Cl-for-Ir substitution at the CSL interface of IrAl(110) and WC-type TaN(0001) (Ta-terminated), solute on the most compressed Ir site, one per 1.14 nm², 9:16 cell match, 5.9° rotation, TaN strain -0.4% and -4.2%
functional: r2SCAN meta-GGA
remark: not checked against measurements; an idealized interface, with no sites tried inside the TaN
impurity segregation energy with respect to a substitutional lattice site in bulk IrAl (negative if bound): -0.12 eV

S_Ir at the Σ3 (112)[11̄0] STGB in CsCl-type IrAl, 1 solute atom per 0.88 nm²
functional: RPBE
remark: not checked against measurements
minimum segregation energy over all sites, relative to a substitutional site in bulk IrAl (negative if bound): -1.20 eV

P substituting for Al at the metastable form of the coincidence interface of IrAl(110) with O-terminated α-quartz SiO2(0001), one solute atom per 1.27 nm², matched at 10:6 surface cells, rotated by 0°, SiO2 strained by 1.4% and -0.6%
functional: r2SCAN meta-GGA
remark: not checked against measurements; an idealized interface, with no sites tried inside the SiO2; the partner has distorted; the clean interface may be only metastable; the host has moments that may be an artifact
minimum segregation energy over all sites, relative to a substitutional site in bulk IrAl (negative if bound): -3.06 eV